| compound | space group | case | functional | binding energy from the valence band top [eV] |
|---|---|---|---|---|
| F₆Rb₂Zr | #164 | Rb 3d5/2 core level | HSE06 hybrid DFT | 103.90 |
| cubic BaTiO3 | Pm-3m | Ba 3d5/2 core level | HSE06 hybrid DFT | 772.23 |
| cubic O₇V₂Zr | #205 | O 1s core level | HSE06 hybrid DFT | 526.36 |
| MgS | F-43m | S 2p3/2 core level | HSE06 hybrid DFT | 159.30 |